First-principles data

With HSE06, we obtain for interstitial O near SiO$_{2}$-covered polar faces of GaN (0.8 Å into the amorphous SiO2 from interface 1, the Ga face, (0001), of GaN against SiO2, bonded to 2 Ga + 1 Si at charge +1, bonded to 1 Ga + 1 Si at charge -2) (remark: one site in one model; the defect moves or rebonds away from this site; this method missed its lab check) a Fermi contact coupling of 14N at the atom carrying the most spin, charge state +1 of 21.1 MHz. Calculations on a Nb substitutional on Ga (Nb$_{Ga}$) in cubic AlGa$_{3}$P$_{4}$ (space group P$\bar{4}$3m, cubic) (alloy with an ordered atomic arrangement) with r²SCAN yield a QTAIM charge of the Nb atom with the defect in the +2 charge state of 1.62 e, a QTAIM charge of the Nb atom with the defect in the +1 charge state of 1.51 e and a QTAIM charge of the Nb atom with the defect in the 0 charge state of 1.34 e.